Calculated properties

| compound | space group | system | functional | remark | result |
|---|---|---|---|---|---|
| Nb2C | P-3m1 | +2% biaxial strain in the (11-20) plane, other dimensions held | DFT-HSE06 | - | mean density of states in a window of roughly ±0.2 eV centred on E<sub>F</sub> 0.221 states/eV per atom; average band velocity magnitude at E<sub>F</sub> 3.487 10⁵ m/s; ΔE vs. the undeformed cell 18.80 meV per atom; mean biaxial stress (tension positive) 10.47 GPa |
| Hf<sub>5</sub>Co | #65 | - | DFT-PBEsol | - | volume per atom 19.1 A^3/atom |
| NbWB<sub>2</sub> | #38 | - | DFT-r2SCAN | - | mean density of states in a window of roughly ±0.4 eV centred on E<sub>F</sub> 0.338 states/eV per atom |
| CrFI<sub>2</sub> | #71 | - | PBEsol+DMFT | - | maximum PM-phase persistent d-shell moment 3.170 μ_B; largest instantaneous d-shell moment m<sub>inst</sub> 3.322 μ_B |
| Ti<sub>4</sub>AgAl<sub>5</sub> | #123 | uniaxial [001] strain of +2.4% | DFT-PBEsol | - | volume per atom 15.9 A^3/atom |
| Ti<sub>4</sub>InN<sub>2</sub>S | #187 | - | PET-OMat-S (machine-learned potential) | - | lowest optical-branch frequency at the BZ center (negative for an imaginary mode) 76.88 cm-1 |
| MgZnGa<sub>2</sub>Al<sub>2</sub>O<sub>8</sub> | #44 | - | PBE0 | - | onset of the high-absorption region (α ≥ 10/μm) 6.861 eV; 589 nm reflectivity 6.980 %; n(589 nm) 1.718; extinction coefficient κ (λ = 589 nm) 0.000; n(193 nm) 1.995; extinction coefficient κ (λ = 193 nm) 0.090 |
| La<sub>2</sub>Au<sub>6</sub>Al | #164 | - | r2SCAN+rVV10+SOC | doubtful | mean density of states in a window of roughly ±0.2 eV centred on E<sub>F</sub> 0.411 states/eV per atom |
| In<sub>2</sub>Se<sub>5</sub> | #9 | uniaxial [100] strain of -1% | rev-vdW-DF2 | - | hole effective mass (harmonic mean over directions) 0.993 m0; ΔE vs. the undeformed cell 0.417 meV per atom; stress along the uniaxial loading direction (positive for tension) -0.461 GPa |
| GaB<sub>2</sub>P<sub>2</sub>Sb | #156 | - | vdW-DF3-opt1 | - | formation enthalpy 0.03 eV per atom |
| Pd<sub>2</sub>CoNiSb<sub>8</sub> | #2 | (001) in-plane biaxial strain of +0.75% | DFT-r2SCAN | - | computed energy gap 0.00 eV |
| MoPd | Pmma | - | WC | - | mean density of states in a window of roughly ±0.2 eV centred on E<sub>F</sub> 0.845 states/eV per atom; average band velocity magnitude at E<sub>F</sub> 3.531 10⁵ m/s |